Ir4P5N3 in P1 | DFT (r2SCAN) | mixing enthalpy with respect to P21/c IrN2 and P21/c IrP2 81.93 meV atom⁻¹